SiC (polytype 3C, space group F-43m, dopant Sb, C-site dopant occupancy 6.25%, concentration 3.0×10²¹ cm⁻³), periodically repeated neutral dopants, lattice constants fixed at the undoped r2SCAN values, no SOC by HSE06 on r²SCAN geometries (remark: not checked against measurements) → electron Fermi energy (E_F − E_c) with the donors replaced by host atoms and their electrons compensated by jellium 1.017 eV